Calculated properties

Q: What does r²SCAN give for HfZrO4 (space group Cmmm)?
A: The formation energy is -3.72 eV atom⁻¹.

Q: What does r²SCAN give for the (001) surface of Cd₃SiO₅ (tricadmium silicate) (space group P4/nmm, #129) (top layer half a layer of Cd, then O)?
A: The theoretical surface gap is 1.56 eV.

Q: What does r2SCAN+rVV10 give for Ba₂Rh (space group P6₃mc, #186)?
A: The energy of exfoliation is 25.7 meV Å⁻², the energy of exfoliation is 150 meV atom⁻¹, the N(E_F) of the monolayer is 0.81 per eV per atom, the monolayer work function is 2.24 eV and the layer thickness d (between outermost atomic centres) is 3.17 Å.

Task: estimate the r²SCAN result for a disordered solid solution of BaSi₀.₈₇₅Ge₀.₁₂₅O₃ (space group P2₁2₁2₁, #19).
Answer: average Si–O bond length 1.63 Å and average Ge–O bond length 1.76 Å